Ag3Sr2Ge (Pmm2) | r2SCAN | V_zz(Ge) 8.96 ×10²¹ V/m² | EFG asymmetry parameter η at the Ge site 0.47 | magnitude of the Ge quadrupole coupling constant 42.5 MHz | highest nuclear quadrupole resonance frequency of germanium 6.95 MHz
ordered CaGa3.5Al0.5 (P-4m2) | r2SCAN | L* 82 | CIELAB a* 1 | CIELAB b* -3 | CIE 1976 a,b chroma 3
Fe4VSc (F-43m) | r2SCAN | N(E_F) 0.71 per eV per atom
Bi3SCl7 (P3m1) | r²SCAN+rVV10 | V_zz(Bi) -29.0 ×10²¹ V/m² | EFG asymmetry parameter η at the Bi site 0.10 | magnitude of the Bi quadrupole coupling constant 295 MHz | highest nuclear quadrupole resonance frequency of bismuth 49.2 MHz | V_zz(S) -1.92 ×10²¹ V/m² | EFG asymmetry parameter η at the S site 0.00
BiCaNaO3 (C2/c) | r²SCAN shifted to the HSE06 gap | refractive index n (λ → ∞) 2.27 | ion-clamped dielectric constant 5.13 | real refractive index (589 nm) 2.40 | birefringence in the long-wavelength limit 0.127 | birefringence (λ = 589 nm) 0.194 | Abbe no. 11
In2Ni9Sb (P4/mmm) | r2SCAN | average Bader volume of Ni 11.9 Å^3 | average Bader volume of In 14.1 Å^3 | average Bader volume of Sb 16.0 Å^3
Zn2AuPtMg2Sc2 (P-4m2) | r2SCAN | 3d-projected electron count per Sc site in the occupied bands 2.2 | normalized first moment of the occupied Sc 3d projected density of states about E_F -2.03 eV | 5d-projected electron count per Pt site in the occupied bands 9.2 | normalized first moment of the occupied Pt 5d projected density of states about E_F -3.50 eV | 5d-projected electron count per Au site in the occupied bands 9.7 | normalized first moment of the occupied Au 5d projected density of states about E_F -5.17 eV
Rh4Mg3Si (I4/mmm) | r2SCAN | N_4d(E_F) of Rh in states/(eV·Rh atom) 0.38 | N_3p(E_F) of Si in states/(eV·Si atom) 0.22
InPd2S3 (P-3m1) | r2SCAN | cell volume per atom 19.0 Å^3/atom
BiPd2Sc (Fm-3m) | r2SCAN | L* 75 | CIELAB a* 7 | CIELAB b* 11 | CIE 1976 a,b chroma 13
Ga2PtRhSr (P4/nmm) | r2SCAN | ρλ along the worst axis 30.4 ×10⁻¹⁶ Ω m²
Zn4MgSc (P6/mmm) | r2SCAN | 3d-projected electron count per Sc site in the occupied bands 2.5 | normalized first moment of the occupied Sc 3d projected density of states about E_F -1.63 eV | 3d-projected electron count per Zn site in the occupied bands 10 | normalized first moment of the occupied Zn 3d projected density of states about E_F -7.42 eV